Relaxed structures from a DFT study of these cases:
- MoF6 adsorbed on a full inhibitor layer of butanethiol (bound by BuSH → C4H9S* + ½ H2; 6.1 per nm²) on bare W(110)
- the reaction MoF6 → MoF5* + F* at a full inhibitor layer of butanethiol (bound by BuSH → C4H9S* + ½ H2; 6.1 per nm²) on bare W(110)
- the reaction [C4H9S]* + MoF6 → F* + [C4H9S]MoF5* at a full inhibitor layer of butanethiol (bound by BuSH → C4H9S* + ½ H2; 6.1 per nm²) on bare W(110)
- MoF6 adsorbed on a full inhibitor layer of butanethiol (bound by BuSH → C4H9S* + ½ H2; 6.1 per nm²), less one molecule per cell, on bare W(110)
- the reaction MoF6 → MoF5* + F* at a full inhibitor layer of butanethiol (bound by BuSH → C4H9S* + ½ H2; 6.1 per nm²), less one molecule per cell, on bare W(110)

They can include metastable forms and reference structures, such as a clean host or a free molecule. Learned potentials proposed many of the starting structures, and made any amorphous part.

A slab (C36F6H81MoS9W84), relaxed in r2SCAN+rVV10 with the first 42 atoms held:
217
Lattice="12.9382 0 0 -5.9863 11.47 0 0 0 32.5" pbc="T T F"
W 3.862 0.273 6
W 11.586 0.819 6
W 6.373 1.365 6
W 1.159 1.912 6
W 8.883 2.458 6
W 3.669 3.004 6
W -1.545 3.55 6
W 6.179 4.096 6
W 0.965 4.643 6
W 8.69 5.189 6
W 3.476 5.735 6
W -1.738 6.281 6
W 5.986 6.827 6
W 0.772 7.374 6
W 8.497 7.92 6
W 3.283 8.466 6
W -1.931 9.012 6
W 5.793 9.558 6
W 0.579 10.104 6
W -4.635 10.651 6
W 3.09 11.197 6
W 0 0 8.235
W 7.724 0.546 8.235
W 2.51 1.092 8.235
W 10.235 1.639 8.235
W 5.021 2.185 8.235
W -0.193 2.731 8.235
W 7.531 3.277 8.235
W 2.317 3.823 8.235
W 10.042 4.37 8.235
W 4.828 4.916 8.235
W -0.386 5.462 8.235
W 7.338 6.008 8.235
W 2.124 6.554 8.235
W -3.09 7.101 8.235
W 4.635 7.647 8.235
W -0.579 8.193 8.235
W 7.145 8.739 8.235
W 1.931 9.285 8.235
W -3.283 9.832 8.235
W 4.441 10.378 8.235
W -0.772 10.924 8.235
W 6.342 1.394 10.42
W 3.651 3.017 10.42
W -1.747 6.283 10.445
W 5.994 6.818 10.436
W 8.51 7.914 10.448
W 5.799 9.561 10.438
W -4.623 10.642 10.442
W 3.869 0.289 10.464
W 11.572 0.808 10.53
W 1.15 1.915 10.51
W 8.868 2.459 10.472
W -1.545 3.525 10.492
W 6.162 4.09 10.462
W 0.955 4.657 10.473
W 8.705 5.189 10.49
W 3.46 5.735 10.489
W 0.787 7.393 10.503
W 3.288 8.47 10.501
W -1.915 8.984 10.487
W 0.584 10.118 10.503
W 3.097 11.184 10.48
W 7.193 8.716 12.548
W 7.622 0.685 12.583
W 2.543 1.098 12.6
W 4.854 4.897 12.611
W -0.411 5.479 12.591
W 7.288 5.949 12.614
W 4.676 7.539 12.649
W -3.26 9.852 12.62
W 10.19 1.519 12.701
W 5.02 2.212 12.707
W -0.164 2.758 12.737
W 7.592 3.314 12.699
W 2.355 3.799 12.741
W 10.053 4.378 12.655
W 2.142 6.58 12.73
W -0.597 8.157 12.71
W -0.848 10.904 12.651
W -3.06 7.108 12.823
W 2.017 9.329 12.756
W 4.617 10.159 12.763
W -5.893 11.413 12.766
F 0.25 9.477 14.087
S 2.946 11.107 14.256
S 6.02 0.876 14.427
S 11.872 1.331 14.403
S 0.687 4.37 14.426
S 7.952 7.411 14.413
S 4.018 3.557 14.545
S -4.154 11.081 14.517
S 9.015 3.456 14.704
F 4.814 7.396 14.666
F 2.378 6.92 14.771
S -1.57 7.139 14.771
F 5.257 9.894 14.804
Mo 3.433 8.795 15.323
H 5.596 5.101 15.586
H 1.95 1.72 15.676
H 3.483 0.845 15.767
H 3.927 5.589 15.84
H 6.351 8.454 15.755
C 2.403 0.75 15.888
C 4.608 4.745 15.888
H 0.857 8.326 15.87
H -2.983 8.782 15.87
H 9.084 5.529 15.982
C 7.38 8.223 16.001
H -1.275 9.238 15.956
H 7.939 9.161 16.017
H 7.683 0.928 16.1
C 6.653 1.294 16.12
H 6.675 2.385 16.129
H 11.419 2.8 16.12
C -1.981 8.41 16.071
C 11.932 1.838 16.156
C 1.237 4.526 16.219
C 8.618 4.559 16.157
H 7.534 4.685 16.155
H 1.873 5.411 16.17
H 1.282 9.986 16.307
H 0.049 1.996 16.38
H 1.86 3.644 16.378
C 1.569 8.938 16.424
F 3.781 10.063 16.715
F 3.803 7.529 16.776
H 10.215 0.783 16.871
H 5.696 11.335 16.964
C 11.278 0.87 17.106
H -0.461 5.532 17.059
C 2.002 0.165 17.228
C 4.592 4.068 17.247
H 6.953 6.522 17.232
H -0.19 11.097 17.172
H -5.045 11.36 17.206
C 5.888 0.712 17.284
H 4.878 1.121 17.318
H 3.737 3.386 17.313
H -0.465 3.805 17.336
C 0.179 4.679 17.288
C 7.463 7.484 17.308
H 8.896 2.828 17.406
H 5.482 3.445 17.374
C 9.104 3.905 17.443
C -1.86 7.754 17.436
H -3.429 10.707 17.38
H 10.193 4.004 17.507
H -2.472 6.844 17.467
H 8.498 7.286 17.589
H -0.829 7.425 17.58
H 1.691 7.425 17.912
C 1.541 8.508 17.886
H 5.712 8.42 18.119
H 1.621 1.994 18.294
H 3.603 5.667 18.289
H 5.329 5.785 18.322
H 0.517 8.678 18.255
H 7.18 9.359 18.333
C 2.244 1.1 18.41
H 3.277 1.455 18.405
C 4.509 5.067 18.399
C 6.774 8.341 18.376
H 7.663 0.699 18.487
H -3.307 8.948 18.496
H -1.686 9.611 18.503
C 6.624 1.035 18.584
C 11.468 1.317 18.552
H 7.378 4.455 18.598
C -2.25 8.675 18.587
H 3.508 8.942 18.645
H -0.403 1.465 18.747
H 6.666 2.122 18.71
H 10.998 2.294 18.696
C 8.469 4.486 18.705
C 0.831 4.849 18.664
H 1.335 5.815 18.717
H 1.615 4.094 18.793
H 8.728 5.544 18.797
C 2.473 9.131 18.917
H 2.349 10.217 18.913
H 9.816 0.227 19.43
H 5.336 10.801 19.411
C 10.896 0.327 19.554
H -1.035 5.391 19.618
C 1.951 0.423 19.743
H -0.01 10.776 19.715
H 0.935 0.022 19.772
C 5.987 0.395 19.808
H 3.719 3.655 19.848
C 4.538 4.375 19.755
C -0.182 4.732 19.794
C 6.945 7.793 19.787
H 4.955 0.733 19.939
H 8.661 2.688 19.911
H -0.561 3.712 19.878
H 5.472 3.825 19.906
H 6.557 6.775 19.87
H -3.349 11.059 19.911
C 8.884 3.756 19.975
C -2.005 8.049 19.952
H -2.587 7.13 20.073
H -0.951 7.79 20.079
H 7.998 7.77 20.079
H 9.957 3.858 20.155
H 2.351 7.5 20.341
C 2.198 8.584 20.312
H 6.411 8.41 20.513
H 11.091 0.643 20.581
H 2.06 1.119 20.577
H 4.441 5.095 20.571
H 1.169 8.777 20.632
H 6.538 0.645 20.717
H 8.363 4.157 20.847
H 0.258 5.008 20.754
H -2.285 8.727 20.761
H 2.864 9.029 21.056

A slab (C36F6H81MoS9W84), relaxed in r2SCAN+rVV10 with the first 42 atoms held:
217
Lattice="12.9382 0 0 -5.9863 11.47 0 0 0 32.5" pbc="T T F"
W 3.862 0.273 6
W 11.586 0.819 6
W 6.373 1.365 6
W 1.159 1.912 6
W 8.883 2.458 6
W 3.669 3.004 6
W -1.545 3.55 6
W 6.179 4.096 6
W 0.965 4.643 6
W 8.69 5.189 6
W 3.476 5.735 6
W -1.738 6.281 6
W 5.986 6.827 6
W 0.772 7.374 6
W 8.497 7.92 6
W 3.283 8.466 6
W -1.931 9.012 6
W 5.793 9.558 6
W 0.579 10.104 6
W -4.635 10.651 6
W 3.09 11.197 6
W 0 0 8.235
W 7.724 0.546 8.235
W 2.51 1.092 8.235
W 10.235 1.639 8.235
W 5.021 2.185 8.235
W -0.193 2.731 8.235
W 7.531 3.277 8.235
W 2.317 3.823 8.235
W 10.042 4.37 8.235
W 4.828 4.916 8.235
W -0.386 5.462 8.235
W 7.338 6.008 8.235
W 2.124 6.554 8.235
W -3.09 7.101 8.235
W 4.635 7.647 8.235
W -0.579 8.193 8.235
W 7.145 8.739 8.235
W 1.931 9.285 8.235
W -3.283 9.832 8.235
W 4.441 10.378 8.235
W -0.772 10.924 8.235
W 3.857 0.269 10.443
W 6.381 1.359 10.433
W 8.868 2.458 10.429
W 3.678 2.992 10.438
W 6.159 4.083 10.43
W -1.739 6.3 10.412
W 11.591 0.823 10.519
W 1.155 1.915 10.514
W -1.547 3.539 10.483
W 0.967 4.648 10.462
W 8.7 5.202 10.455
W 3.475 5.729 10.542
W 5.962 6.83 10.492
W 0.797 7.388 10.505
W 8.49 7.926 10.476
W 3.271 8.463 10.533
W -1.926 8.992 10.453
W 5.788 9.563 10.494
W 0.581 10.102 10.462
W -4.632 10.634 10.452
W 3.092 11.197 10.487
W 7.311 5.886 12.506
W 7.721 0.575 12.578
W 2.542 1.066 12.634
W 5.037 2.186 12.594
W 7.524 3.252 12.628
W 10.041 4.399 12.577
W -0.481 5.475 12.577
W -3.251 9.857 12.599
W -0.773 10.921 12.624
W 10.143 1.705 12.736
W -0.122 2.815 12.715
W 2.405 3.761 12.741
W 4.819 4.861 12.717
W 2.006 6.511 12.738
W -0.599 8.238 12.653
W 7.136 8.749 12.673
W 4.374 10.352 12.711
W -5.923 11.394 12.747
W -3.018 7.096 12.786
W 4.619 7.618 12.805
W 1.902 9.295 12.835
S 11.914 1.385 14.328
F 4.776 6.119 14.331
S 8.158 7.147 14.327
S 0.811 4.529 14.386
F 5.889 8.216 14.409
S 9.06 3.199 14.531
S 0.729 10.957 14.54
S -4.145 11.07 14.511
S 4.055 3.198 14.556
S -1.505 7.361 14.74
F 4.179 11.095 14.68
S 2.251 7.881 14.787
Mo 4.195 9.137 15.176
H 6.582 1.662 15.577
H 9.095 5.302 15.695
H -2.711 9.175 15.847
C 7.049 0.731 15.906
H 8.133 0.843 15.91
H 5.833 4.065 15.912
C 9.539 4.341 15.948
H -2.314 4.465 15.897
H -0.976 9.389 15.944
H 3.533 0.319 16.032
H 2.18 1.456 16.011
H 7.736 8.766 15.983
C 2.443 0.398 16.087
C 11.913 1.741 16.117
H -1.32 2.787 16.122
C 4.751 4.051 16.073
H 4.399 5.082 16.06
H 0.352 7.55 16.1
C 8.061 7.728 16.069
C -1.778 8.663 16.068
C 1.163 4.896 16.219
H 2.241 5.053 16.214
H 0.661 5.85 16.305
C 1.262 8.084 16.337
H 1.038 9.143 16.35
F 5.729 9.703 16.268
H 0.029 1.673 16.378
F 4.385 7.581 16.371
H -3.844 7.683 16.381
F 3.004 10.022 16.426
H 6.151 6.94 16.662
H 10.015 0.987 16.802
H 5.332 11.314 16.87
C 11.077 0.887 17.033
C 7.171 6.983 17.035
H 5.447 0.177 17.241
C 6.543 0.224 17.238
H 7.525 5.96 17.192
H 1.163 2.999 17.262
C 4.353 3.337 17.346
H -0.374 3.848 17.293
H 7.953 3.803 17.277
C 9.049 3.809 17.277
C 0.705 3.987 17.341
H -3.827 10.15 17.349
H -5.219 11.197 17.27
C -4.124 11.203 17.32
H 4.762 2.322 17.37
H 9.352 2.768 17.397
H 3.265 3.227 17.39
H -1.076 7.135 17.43
C -1.743 8.006 17.447
H 0.919 10.677 17.382
H 2.481 6.726 17.515
H -2.721 7.588 17.7
C 1.845 7.598 17.666
H 6.893 8.799 18.12
H 0.97 7.245 18.22
H 3.589 8.735 18.246
H 6.68 2.086 18.338
H 9.289 5.671 18.344
C 7.193 7.773 18.35
C 7.04 1.055 18.418
H 8.131 1.114 18.362
H -0.283 9.241 18.436
C 11.358 1.216 18.497
H 5.911 4.284 18.48
H -2.281 4.591 18.478
C 9.56 4.618 18.467
H 4.401 5.148 18.486
C 2.331 0.422 18.598
H 3.427 0.454 18.614
H -0.496 1.28 18.648
H 2.013 1.469 18.579
C 4.827 4.141 18.552
C 2.58 8.551 18.608
C -1.317 8.925 18.586
H 2.084 9.523 18.632
H -1.918 9.839 18.568
C 1.023 4.585 18.716
H 8.22 7.824 18.74
H 10.966 2.204 18.763
H 2.092 4.802 18.793
H 0.516 5.548 18.799
H 5.243 7.183 19.035
H 5.242 10.645 19.199
H 9.709 0.043 19.294
C 10.788 0.15 19.425
C 6.265 7.212 19.414
H 6.549 6.199 19.709
H 5.546 0.337 19.827
C 6.631 0.46 19.76
C 9.01 4.103 19.791
H 7.918 4.154 19.804
H 1.041 2.73 19.873
C 4.476 3.509 19.89
H -0.506 3.569 19.877
C 0.576 3.717 19.885
C -1.458 8.242 19.94
H -3.83 10.176 19.911
H 1.092 10.943 19.903
H -5.267 11.191 19.87
C -4.175 11.211 19.857
H 4.939 2.526 19.996
H 9.287 3.058 19.957
H 3.397 3.375 19.995
H 3.085 6.973 20.019
H -0.863 7.324 19.978
C 2.62 7.964 20.015
H -2.497 7.964 20.135
H 6.275 7.835 20.312
H 1.614 7.855 20.433
H 10.981 0.384 20.475
H 6.949 1.093 20.591
H 9.381 4.689 20.634
H 4.816 4.131 20.721
H 3.198 8.597 20.692
H 2.151 0.255 20.758
H 0.839 4.195 20.83
H -1.124 8.888 20.754

A slab (C32FH72S8W84), relaxed in r2SCAN+rVV10 with the first 42 atoms held:
197
Lattice="12.9382 0 0 -5.9863 11.47 0 0 0 32.5" pbc="T T F"
W 3.862 0.273 6
W 11.586 0.819 6
W 6.373 1.365 6
W 1.159 1.912 6
W 8.883 2.458 6
W 3.669 3.004 6
W -1.545 3.55 6
W 6.179 4.096 6
W 0.965 4.643 6
W 8.69 5.189 6
W 3.476 5.735 6
W -1.738 6.281 6
W 5.986 6.827 6
W 0.772 7.374 6
W 8.497 7.92 6
W 3.283 8.466 6
W -1.931 9.012 6
W 5.793 9.558 6
W 0.579 10.104 6
W -4.635 10.651 6
W 3.09 11.197 6
W 0 0 8.235
W 7.724 0.546 8.235
W 2.51 1.092 8.235
W 10.235 1.639 8.235
W 5.021 2.185 8.235
W -0.193 2.731 8.235
W 7.531 3.277 8.235
W 2.317 3.823 8.235
W 10.042 4.37 8.235
W 4.828 4.916 8.235
W -0.386 5.462 8.235
W 7.338 6.008 8.235
W 2.124 6.554 8.235
W -3.09 7.101 8.235
W 4.635 7.647 8.235
W -0.579 8.193 8.235
W 7.145 8.739 8.235
W 1.931 9.285 8.235
W -3.283 9.832 8.235
W 4.441 10.378 8.235
W -0.772 10.924 8.235
W 5.771 9.569 10.442
W 3.853 0.266 10.463
W 11.594 0.825 10.479
W 6.378 1.352 10.455
W 1.157 1.915 10.472
W 8.87 2.454 10.453
W 3.687 2.993 10.46
W -1.553 3.55 10.511
W 6.168 4.09 10.462
W 0.974 4.626 10.485
W 8.694 5.203 10.478
W 3.488 5.735 10.494
W -1.738 6.275 10.452
W 5.974 6.828 10.485
W 0.762 7.367 10.495
W 8.493 7.927 10.462
W 3.286 8.461 10.453
W -1.935 8.995 10.481
W 0.573 10.097 10.464
W -4.617 10.634 10.457
W 3.094 11.201 10.487
W 7.72 0.525 12.636
W 7.531 3.23 12.631
W 2.31 3.762 12.638
W 10.03 4.355 12.635
W 7.328 5.913 12.597
W 2.121 6.646 12.604
W -0.609 8.213 12.635
W 7.091 8.76 12.629
W 4.413 10.302 12.61
W -0.774 10.916 12.645
W 6.935 11.43 12.6
W 2.52 1.11 12.676
W 5.026 2.186 12.652
W -0.162 2.77 12.693
W 4.845 4.924 12.745
W -3.107 7.121 12.737
W 4.647 7.642 12.713
W 1.918 9.274 12.693
W -3.285 9.888 12.695
W 10.174 1.61 12.769
W -0.473 5.451 12.772
S 11.975 1.241 14.364
S 1.425 5.196 14.351
F 4.723 6.473 14.421
S 8.016 7.441 14.375
S 9.076 2.991 14.531
S 0.838 10.581 14.488
S -1.463 6.836 14.56
S 4.445 3.403 14.677
S -3.758 11.21 14.725
H 8.454 0.425 15.719
H 6.628 3.718 15.724
H -1.525 11.276 15.726
H -2.042 4.002 15.775
H 9.441 5.01 15.821
H 0.334 7.913 15.79
C 7.421 0.145 15.937
H 6.803 1.048 15.917
C 9.815 3.99 15.94
H -1.186 8.811 15.931
C 5.606 3.943 16.034
C -0.736 7.816 15.993
H 5.945 10.314 16.024
C 3.47 0.125 16.057
H 3.476 1.215 16.137
H 5.492 5.028 16.091
C 8.354 7.918 16.132
C 12.083 0.973 16.177
C 1.758 5.138 16.163
H 2.85 5.164 16.22
H -3.505 7.818 16.243
H 8.103 8.981 16.152
H 4.409 11.118 16.273
H 0.219 0.986 16.377
H 1.637 3.015 16.356
H 0.103 3.839 16.571
H 1.359 6.063 16.581
C 5.463 11.13 16.578
H 11.614 1.835 16.654
C 1.172 3.9 16.806
H 6.524 7.197 17.003
H 7.864 6.074 17.139
H 1.872 9.899 17.144
C 7.602 7.137 17.188
C 1.297 10.83 17.224
H 5.556 2.231 17.345
H 9.747 2.322 17.294
C 5.205 3.269 17.336
H 8.322 3.324 17.327
C 9.414 3.366 17.262
H -0.672 6.076 17.257
C -1.037 7.109 17.301
H -2.742 9.874 17.344
H 4.11 3.208 17.386
H -2.121 7.026 17.435
H 0.252 10.529 17.351
C -2.947 10.951 17.366
H -4.038 11.041 17.47
H 5.308 8.744 17.972
C 5.573 10.89 18.081
H 8.81 0.38 18.342
C 1.37 3.903 18.32
H 3.822 9.633 18.266
C 7.744 0.152 18.445
H -1.876 4.212 18.362
H 0.655 7.835 18.422
H 6.632 10.867 18.367
H 4.783 0.046 18.506
H 7.234 1.122 18.459
H 2.439 3.991 18.544
H 6.793 4.141 18.5
C 9.975 4.114 18.468
H 9.585 5.138 18.475
C -0.438 7.817 18.512
H -0.755 8.866 18.507
C 4.887 9.599 18.504
C 3.693 0.104 18.595
H 11.122 0.268 18.622
H 3.458 1.173 18.62
H 1.248 1.752 18.574
C 5.709 4.008 18.569
H 5.287 5.019 18.565
C 7.949 7.71 18.564
H 7.669 8.768 18.586
H 0.902 4.799 18.742
H -3.899 7.693 18.688
H -0.278 2.587 18.841
C 0.803 2.658 18.991
H 6.209 6.992 19.643
H 4.99 9.417 19.576
C 7.298 6.982 19.731
H 10.078 2.418 19.815
C 9.643 3.421 19.783
H 7.616 5.939 19.776
C -0.846 7.168 19.828
H 2.006 9.919 19.769
C 1.508 10.891 19.758
H 5.794 2.302 19.911
C 5.361 3.306 19.874
H 8.562 3.311 19.907
H -0.534 6.122 19.869
H -2.493 9.852 19.904
H 0.441 10.713 19.913
C -2.746 10.916 19.891
H 4.279 3.196 19.986
H -1.933 7.187 19.953
H -3.831 10.994 20.007
H 0.991 2.66 20.066
H 10.025 3.979 20.64
H 1.878 11.465 20.611
H 5.731 3.862 20.739
H 7.561 7.454 20.68
H -0.403 7.684 20.682
H -2.283 11.382 20.764

A molecule (C4F5H9MoS), relaxed in r2SCAN+rVV10:
20
C4F5H9MoS
C 0.625 -0.893 2.4
C -0.562 -1.486 1.653
C -1.497 -0.44 1.049
C -0.831 0.524 0.075
S -0.182 -0.382 -1.367
H 1.308 -0.366 1.73
H 0.297 -0.187 3.166
H 1.203 -1.675 2.895
H -1.148 -2.111 2.332
H -0.204 -2.152 0.862
H -2.338 -0.933 0.555
H -1.922 0.174 1.852
H -0.003 1.063 0.535
H -1.538 1.264 -0.302
Mo 0.986 1.115 -2.722
F 2.61 1.062 -1.844
F -0.455 1.811 -3.643
F 1.983 1.734 -4.167
F 0.561 2.39 -1.464
F 1.108 -0.512 -3.594

A slab (C32F6H72MoS8W84), relaxed in r2SCAN+rVV10 with the first 42 atoms held:
203
Lattice="12.9382 0 0 -5.9863 11.47 0 0 0 30" pbc="T T F"
W 3.862 0.273 6
W 11.586 0.819 6
W 6.373 1.365 6
W 1.159 1.912 6
W 8.883 2.458 6
W 3.669 3.004 6
W -1.545 3.55 6
W 6.179 4.096 6
W 0.965 4.643 6
W 8.69 5.189 6
W 3.476 5.735 6
W -1.738 6.281 6
W 5.986 6.827 6
W 0.772 7.374 6
W 8.497 7.92 6
W 3.283 8.466 6
W -1.931 9.012 6
W 5.793 9.558 6
W 0.579 10.104 6
W -4.635 10.651 6
W 3.09 11.197 6
W 0 0 8.235
W 7.724 0.546 8.235
W 2.51 1.092 8.235
W 10.235 1.639 8.235
W 5.021 2.185 8.235
W -0.193 2.731 8.235
W 7.531 3.277 8.235
W 2.317 3.823 8.235
W 10.042 4.37 8.235
W 4.828 4.916 8.235
W -0.386 5.462 8.235
W 7.338 6.008 8.235
W 2.124 6.554 8.235
W -3.09 7.101 8.235
W 4.635 7.647 8.235
W -0.579 8.193 8.235
W 7.145 8.739 8.235
W 1.931 9.285 8.235
W -3.283 9.832 8.235
W 4.441 10.378 8.235
W -0.772 10.924 8.235
W 6.369 1.373 10.445
W 8.851 2.463 10.431
W 8.693 5.182 10.437
W 8.492 7.915 10.434
W -1.919 8.988 10.447
W 0.575 10.097 10.444
W -4.613 10.626 10.43
W 3.871 0.292 10.462
W 11.58 0.819 10.491
W 1.154 1.909 10.514
W 3.663 3.014 10.456
W -1.54 3.543 10.508
W 6.151 4.096 10.458
W 0.956 4.642 10.53
W 3.461 5.738 10.502
W -1.734 6.289 10.45
W 5.981 6.831 10.461
W 0.773 7.37 10.51
W 3.289 8.469 10.499
W 5.786 9.575 10.518
W 3.109 11.198 10.468
W -0.843 10.858 12.538
W 7.672 0.543 12.604
W 2.558 1.081 12.621
W 7.518 3.341 12.615
W 10.022 4.41 12.623
W 4.839 4.946 12.618
W 7.345 5.996 12.626
W -3.074 7.086 12.615
W 7.2 8.689 12.611
W -3.267 9.79 12.621
W 10.027 1.711 12.688
W -0.264 2.612 12.699
W -0.415 5.456 12.734
W 4.671 7.618 12.735
W -0.55 8.155 12.731
W 1.904 9.333 12.658
W 4.453 10.447 12.731
W -5.81 11.315 12.715
W 5.026 2.186 12.79
W 2.339 3.75 12.77
W 2.255 6.618 12.779
S 11.59 0.838 14.227
S 6.107 0.678 14.386
S 0.562 4.062 14.436
F 0.628 9.05 14.396
S 8.99 3.2 14.531
S 4.1 3.627 14.546
S 6.481 7.26 14.507
F 4.361 9.302 14.497
S -4.099 11.113 14.532
S -1.692 6.923 14.578
F 2.341 6.199 14.813
Mo 2.537 8.249 15.094
H 8.325 8.18 15.748
H 3.504 0.875 15.837
H 8.783 5.214 15.799
H -2.396 8.85 15.816
H 1.914 1.643 15.896
H 5.87 4.557 15.86
H 6.874 9.194 15.885
F 2.401 9.962 15.947
C 2.439 0.689 15.994
C 9.294 4.275 16.03
C 4.791 4.519 16.037
H 4.388 5.532 15.984
C -1.662 8.075 16.05
C 7.251 8.172 15.952
H 7.709 0.946 16.079
C 6.621 0.993 16.136
C 11.635 0.998 16.053
H 10.368 4.474 16.054
H -0.665 8.502 16.088
H 11.219 1.988 16.245
C 0.822 4.548 16.223
H 0.539 5.601 16.231
H -0.242 0.995 16.297
H 6.319 2.025 16.315
H 1.904 4.506 16.327
F 3.947 7.661 16.254
F 1.23 7.671 16.399
H 3.848 11.36 16.385
H 5.281 10.392 16.465
C 4.878 11.37 16.742
H 0.464 10.497 16.962
H 5.004 0.016 17.188
C 6.098 0.037 17.184
H 7.705 3.489 17.242
H -0.958 3.785 17.18
H 0.423 2.703 17.268
C 8.792 3.613 17.298
C 0.129 3.755 17.301
C 4.428 3.826 17.337
H -1.405 6.369 17.324
H 7.304 6.5 17.295
C -1.971 7.308 17.319
H 5.801 7.412 17.323
C 6.887 7.515 17.267
H -3.3 10.487 17.308
H -4.901 11.181 17.349
C -3.837 11.442 17.297
H 9.208 2.601 17.378
H 4.878 2.829 17.387
H 3.347 3.663 17.388
H -3.03 7.031 17.352
C 10.883 0.044 18.261
H 8.474 8.434 18.415
H 6.97 9.327 18.413
C 6.624 0.491 18.547
H 7.715 0.577 18.489
C 2.528 0.787 18.531
H 3.602 1 18.517
H 10.42 0.997 18.548
H 2.033 1.764 18.49
C 4.864 4.651 18.546
H 5.942 4.842 18.485
H 8.702 5.403 18.491
H 4.381 5.633 18.495
H -0.503 8.291 18.511
C 7.386 8.315 18.468
H -2.051 9.105 18.505
H 3.142 10.276 18.546
H 11.919 0.095 18.622
C 9.147 4.405 18.552
H 10.229 4.569 18.584
C -1.582 8.115 18.553
C 0.5 4.33 18.67
H 0.183 5.377 18.719
H 4.651 9.404 18.679
H 6.256 1.503 18.757
H 1.591 4.349 18.763
C 4.165 10.352 18.921
H 0.685 10.033 19.53
C 0.263 11.027 19.688
C 2.158 0.076 19.826
H 0.246 2.497 19.806
H -1.193 3.509 19.76
C -0.102 3.533 19.82
H 7.6 3.58 19.83
C 8.685 3.714 19.827
C 6.991 7.678 19.794
H -0.822 10.918 19.771
H 9.138 2.723 19.924
H 5.029 2.995 19.945
C 4.537 3.969 19.868
H -1.485 6.454 19.947
H 7.406 6.67 19.89
H -3.038 7.286 19.938
C -1.958 7.436 19.863
H 5.904 7.591 19.874
H -3.342 10.569 19.891
H -4.907 11.375 19.885
H 3.462 3.798 19.97
H 4.135 10.457 20.008
H 7.346 8.266 20.643
H 0.635 11.404 20.643
H 2.454 0.658 20.701
H 8.953 4.293 20.714
H 4.861 4.573 20.718
H -1.643 8.03 20.724
H 0.168 3.963 20.786
